First-principles data

monoclinic HfO2 [P21/c], F on O's site next to La on Hf's site, in its lowest form at each charge | DFT-r2SCAN (remark: not checked against measurements) | P<sub>min</sub> (q = 0), lowest principal value of the elastic dipole tensor P<sub>ij</sub> (P > 0 for expansion): 13.8 eV | middle principal value of the elastic dipole tensor P<sub>ij</sub> at q = 0 (positive = expands the crystal): 21.5 eV | P<sub>1</sub> in the 0 charge state (elastic dipole principal values ordered P<sub>1</sub> ≥ P<sub>2</sub> ≥ P<sub>3</sub>, positive for dilatation of the crystal): 23.2 eV
wurtzite gallium mononitride [P6<sub>3</sub>mc], complex of Mn at the Ga position and a N-site vacancy, in its lowest form at each charge | DD-r²SCAN (remark: not checked against measurements) | minimum principal component of the elastic dipole tensor, charge state -1, Fermi level at the valence band maximum (positive for expansion): -7.3 eV | elastic dipole P<sub>mid</sub> (intermediate eigenvalue, positive for outward expansion of the crystal), charge -1, E<sub>F</sub> = VBM: -2.6 eV | maximum principal elastic dipole, charge -1, E<sub>F</sub> − E<sub>VBM</sub> = 0 (positive for expansion): 4.8 eV
4H-carborundum, complex of Ga at the Si position and Mg at the Si position, in its lowest form at each charge | DFT-HSE06 (remark: the pair may not be bound; not checked against measurements) | minimum principal component of the elastic dipole tensor, charge state -2, Fermi level at the valence band maximum (positive for expansion): 15.3 eV | elastic dipole P<sub>mid</sub> (intermediate eigenvalue, positive for outward expansion of the crystal), charge -2, E<sub>F</sub> = VBM: 18.8 eV | maximum principal elastic dipole, charge -2, E<sub>F</sub> − E<sub>VBM</sub> = 0 (positive for expansion): 20.5 eV
diamond cubic elemental silicon [Fd-3m], complex of substitutional Au and vanadium at an interstitial site, in its lowest form at each charge | DD-r²SCAN (remark: the spin is unsure) | minimum principal component of the elastic dipole tensor, charge state +1, Fermi level at the valence band maximum (positive for expansion): 3.5 eV | elastic dipole P<sub>mid</sub> (intermediate eigenvalue, positive for outward expansion of the crystal), charge +1, E<sub>F</sub> = VBM: 3.5 eV | maximum principal elastic dipole, charge +1, E<sub>F</sub> − E<sub>VBM</sub> = 0 (positive for expansion): 11.8 eV
corundum (aluminum(III) oxide), complex of Ge at the Al position and Si at the Al position, in its lowest form at each charge | DD-r²SCAN (remark: not checked against measurements) | minimum principal component of the elastic dipole tensor, charge state -2, Fermi level at the valence band maximum (positive for expansion): 23.7 eV | elastic dipole P<sub>mid</sub> (intermediate eigenvalue, positive for outward expansion of the crystal), charge -2, E<sub>F</sub> = VBM: 49.4 eV | maximum principal elastic dipole, charge -2, E<sub>F</sub> − E<sub>VBM</sub> = 0 (positive for expansion): 49.4 eV
β-gallium sesquioxide [C2/m], complex of Li at the Ga position and Sn at the Ga position, in its lowest form at each charge | DFT-r2SCAN (remark: not checked against measurements) | minimum principal component of the elastic dipole tensor, charge state -1, Fermi level at the valence band maximum (positive for expansion): 8.9 eV | elastic dipole P<sub>mid</sub> (intermediate eigenvalue, positive for outward expansion of the crystal), charge -1, E<sub>F</sub> = VBM: 9.2 eV | maximum principal elastic dipole, charge -1, E<sub>F</sub> − E<sub>VBM</sub> = 0 (positive for expansion): 10.6 eV
zinc blende boron nitride, Ge at an interstitial site, in the lowest form on its migration path | DFT-PBEsol (remark: a rival form or path lies close; not checked against measurements) | minimum principal component of the elastic dipole tensor, charge state +2, Fermi level at the valence band maximum (positive for expansion): 39.4 eV | elastic dipole P<sub>mid</sub> (intermediate eigenvalue, positive for outward expansion of the crystal), charge +2, E<sub>F</sub> = VBM: 43.0 eV | maximum principal elastic dipole, charge +2, E<sub>F</sub> − E<sub>VBM</sub> = 0 (positive for expansion): 68.8 eV
low quartz (silicon(IV) oxide), complex of C at the O position and S at the O position, in its lowest form at each charge | DD-r²SCAN (remark: the supercell may bias an open shell's anisotropy; not checked against measurements) | minimum principal component of the elastic dipole tensor, charge state +1, Fermi level at the valence band maximum (positive for expansion): -5.4 eV | elastic dipole P<sub>mid</sub> (intermediate eigenvalue, positive for outward expansion of the crystal), charge +1, E<sub>F</sub> = VBM: 2.5 eV | maximum principal elastic dipole, charge +1, E<sub>F</sub> − E<sub>VBM</sub> = 0 (positive for expansion): 7.1 eV
cubic yttrium sesquioxide, complex of Zr at the Y position and Zr at the Y position, in its lowest form at each charge | DFT-HSE06 (remark: the supercell may bias an open shell's anisotropy; not checked against measurements) | minimum principal component of the elastic dipole tensor, charge state -1, Fermi level at the valence band maximum (positive for expansion): -8.1 eV | elastic dipole P<sub>mid</sub> (intermediate eigenvalue, positive for outward expansion of the crystal), charge -1, E<sub>F</sub> = VBM: -4.8 eV | maximum principal elastic dipole, charge -1, E<sub>F</sub> − E<sub>VBM</sub> = 0 (positive for expansion): -1.6 eV
monoclinic ZrO2 [P21/c], La on Zr's site next to Y on Zr's site, in its lowest form at each charge | DFT-r2SCAN (remark: the pair may not be bound; not checked against measurements) | minimum principal component of the elastic dipole tensor, charge state -2, Fermi level at the valence band maximum (positive for expansion): 18.1 eV | elastic dipole P<sub>mid</sub> (intermediate eigenvalue, positive for outward expansion of the crystal), charge -2, E<sub>F</sub> = VBM: 27.7 eV | maximum principal elastic dipole, charge -2, E<sub>F</sub> − E<sub>VBM</sub> = 0 (positive for expansion): 33.0 eV
HfSiO4 [I41/amd], B on Si's site next to P on Si's site, in its lowest form at each charge | DFT-HSE06 (remark: not checked against measurements) | P<sub>min</sub> (q = 0), lowest principal value of the elastic dipole tensor P<sub>ij</sub> (P > 0 for expansion): -20.2 eV | middle principal value of the elastic dipole tensor P<sub>ij</sub> at q = 0 (positive = expands the crystal): -10.4 eV | P<sub>1</sub> in the 0 charge state (elastic dipole principal values ordered P<sub>1</sub> ≥ P<sub>2</sub> ≥ P<sub>3</sub>, positive for dilatation of the crystal): -10.0 eV
zinc blende indium monophosphide, Rh at the In position, in its lowest form at each charge | DD-r²SCAN | minimum principal component of the elastic dipole tensor, charge state +1, Fermi level at the valence band maximum (positive for expansion): -9.1 eV | elastic dipole P<sub>mid</sub> (intermediate eigenvalue, positive for outward expansion of the crystal), charge +1, E<sub>F</sub> = VBM: -8.5 eV | maximum principal elastic dipole, charge +1, E<sub>F</sub> − E<sub>VBM</sub> = 0 (positive for expansion): -3.1 eV
CuAu-I ordered InGaAs<sub>2</sub> [P-4m2], Br at an interstitial site, an ordered alloy, in the lowest form on its migration path | DFT-r2SCAN (remark: a rival form or path lies close; not checked against measurements) | minimum principal component of the elastic dipole tensor, charge state +1, Fermi level at the valence band maximum (positive for expansion): 6.8 eV | elastic dipole P<sub>mid</sub> (intermediate eigenvalue, positive for outward expansion of the crystal), charge +1, E<sub>F</sub> = VBM: 7.1 eV | maximum principal elastic dipole, charge +1, E<sub>F</sub> − E<sub>VBM</sub> = 0 (positive for expansion): 23.0 eV
rutile germanium(IV) oxide, complex of Al at the Ge position and Ga at the Ge position, in its lowest form at each charge | DD-r²SCAN (remark: the pair may not be bound; not checked against measurements) | minimum principal component of the elastic dipole tensor, charge state -2, Fermi level at the valence band maximum (positive for expansion): 5.9 eV | elastic dipole P<sub>mid</sub> (intermediate eigenvalue, positive for outward expansion of the crystal), charge -2, E<sub>F</sub> = VBM: 6.6 eV | maximum principal elastic dipole, charge -2, E<sub>F</sub> − E<sub>VBM</sub> = 0 (positive for expansion): 7.5 eV
sinoite (disilicon dinitride oxide), Bi at the Si position, in its lowest form at each charge | DFT-r2SCAN (remark: the supercell may bias an open shell's anisotropy; not checked against measurements) | P<sub>min</sub> (q = 0), lowest principal value of the elastic dipole tensor P<sub>ij</sub> (P > 0 for expansion): 6.6 eV | middle principal value of the elastic dipole tensor P<sub>ij</sub> at q = 0 (positive = expands the crystal): 9.9 eV | P<sub>1</sub> in the 0 charge state (elastic dipole principal values ordered P<sub>1</sub> ≥ P<sub>2</sub> ≥ P<sub>3</sub>, positive for dilatation of the crystal): 21.5 eV